- LaIr intermetallic (#63): DFT-r2SCAN ΔE<sub>f</sub> -0.74 eV per atom
- rubidium gold oxide Rb<sub>4</sub>AuO (#63): r²SCAN+rVV10 ΔE<sub>f</sub> -0.64 eV per atom
- hafnium zirconium selenide HfZr<sub>3</sub>Se<sub>8</sub> (#166): r²SCAN+rVV10 ΔE<sub>f</sub> -1.55 eV per atom
- molybdenum iron boride MoFeB (#62): DFT-r2SCAN ΔE<sub>f</sub> -0.33 eV per atom
- Mn<sub>2</sub>Fe<sub>3</sub>Al<sub>4</sub> intermetallic (#164): DFT-r2SCAN ΔE<sub>f</sub> -0.23 eV per atom
- FeIr2 (C2/m): DFT-r2SCAN ΔE<sub>f</sub> -0.09 eV per atom
- half-Heusler MgPtSb: DFT-r2SCAN ΔE<sub>f</sub> -0.79 eV per atom
- scandium chromium cobalt boride Sc<sub>2</sub>CrCo<sub>5</sub>B<sub>2</sub> (#127): DFT-r2SCAN ΔE<sub>f</sub> -0.33 eV per atom
- Sc<sub>3</sub>Ir<sub>2</sub>Zn<sub>3</sub> intermetallic (#189): DFT-r2SCAN ΔE<sub>f</sub> -0.62 eV per atom
- copper palladium rhodium sulfide CuPdRhS<sub>4</sub> (#74): DFT-r2SCAN ΔE<sub>f</sub> -0.48 eV per atom
- BaNdAuSe<sub>2</sub>S (#63): r²SCAN+rVV10 ΔE<sub>f</sub> -1.80 eV per atom
- ZrGeTe<sub>3</sub>Se (#36): r²SCAN+rVV10 ΔE<sub>f</sub> -0.67 eV per atom
- Hf<sub>3</sub>Rh intermetallic (#123): DFT-r2SCAN ΔE<sub>f</sub> -0.45 eV per atom
- Rb<sub>2</sub>HfTeO<sub>6</sub> (#225): DFT-r2SCAN ΔE<sub>f</sub> -2.19 eV per atom
- niobium zinc carbide Nb<sub>4</sub>ZnC<sub>3</sub> (#194): DFT-r2SCAN ΔE<sub>f</sub> -0.58 eV per atom
- La<sub>6</sub>MgZn intermetallic (#139): DFT-r2SCAN ΔE<sub>f</sub> -0.11 eV per atom